First-principles data

At the DFT-HSE06 level, interstitial Zr in diamond cubic Si in Fd-3m (in the lowest form on its migration path) (remark: the same calculation in r2SCAN missed its lab check) shows a relaxation volume ΔV_rel of the +1 charge state, Fermi energy at the valence band edge of 15.7 Å³ and a relaxation volume at charge +1, Fermi level at the bottom of the conduction band of 12.8 Å³.
According to RPBE, a substitutional Y dopant (Y(Rh)) in Rh in #225 (remark: the same calculation in PBEsol missed its lab check) has a trace of the relaxation volume tensor of 10.2 Å³, a formation energy sensitivity to equibiaxial tensile strain in the (111) plane, ∂E_form/∂ε of -225 meV/% and a formation energy change per unit tensile strain under [100] uniaxial stress of -61 meV/%.
At the DD-r2SCAN level, a Ge-on-Al substitution adjacent to a N interstitial (Ge(Al)–Nᵢ) in w-AlN (in its lowest form at each charge) (remark: not checked against measurements) shows a relaxation volume ΔV_rel of the -2 charge state, Fermi energy at the valence band edge of 14.0 Å³, a relaxation volume at charge -2, Fermi level at the bottom of the conduction band of 0.0 Å³, a biaxial strain coefficient of the formation energy ((001) plane, tensile strain positive) in charge state -2, Fermi energy at the valence-band maximum of -399 meV/%, a lowest slope of formation energy vs. tensile strain among defect orientations, uniaxial stress along [100], charge -2, Fermi level at the valence band maximum of -176 meV/% and a formation energy change per unit tensile strain under [100] uniaxial stress, highest value over orientations, q = -2, EF at the valence band maximum of -74 meV/%.
According to DFT-r2SCAN, Mo on Cu's site in Cu in Fm-3m (remark: its electronic state is unsure) has a ΔV_rel, 216-site supercell of 5.8 Å³, a minimum interatomic distance between the defect atom and Cu of 2.57 angstrom and a Bader charge on the Mo point-defect atom of 0.55 e.
According to DD-r2SCAN, an As-on-N substitution adjacent to H in an interstitial position (As(N)–Hᵢ) in α-GaN (in its lowest form at each charge) (remark: not checked against measurements) has a relaxation volume ΔV_rel of the +1 charge state, Fermi energy at the valence band edge of 21.8 Å³, a relaxation volume at charge +1, Fermi level at the bottom of the conduction band of 27.9 Å³, a biaxial strain coefficient of the formation energy ((001) plane, tensile strain positive) in charge state +1, Fermi energy at the valence-band maximum of -538 meV/%, a lowest slope of formation energy vs. tensile strain among defect orientations, uniaxial stress along [100], charge +1, Fermi level at the valence band maximum of -196 meV/% and a formation energy change per unit tensile strain under [100] uniaxial stress, highest value over orientations, q = +1, EF at the valence band maximum of -152 meV/%.
According to DFT-r2SCAN, a Pd interstitial (Pdᵢ) in Pd₂Si in #189 (remark: the crystal distorts easily, so it may depend on the cell; a host atom left its site as it relaxed; may depend on the cell's size; another form has nearly the same energy) has a ΔV_rel, 180-site supercell of 19.1 Å³, a minimum interatomic distance between the defect atom and Si of 2.41 angstrom and a Bader charge on the Pd point-defect atom of -0.40 e.
According to DFT-PBEsol, an Au-vacancy complex (Au(Ti)–v(Ti)) in hcp Ti (in the lowest form on its migration path) (remark: a rival form or path lies close; this method missed its lab check) has a trace of the relaxation volume tensor of -8.3 Å³.
At the DFT-HSE06 level, C on O's site next to N on O's site in monoclinic ZrO2 in P21/c (in its lowest form at each charge) (remark: not checked against measurements) shows a relaxation volume ΔV_rel of the +2 charge state, Fermi energy at the valence band edge of 2.9 Å³ and a relaxation volume at charge +2, Fermi level at the bottom of the conduction band of 1.8 Å³.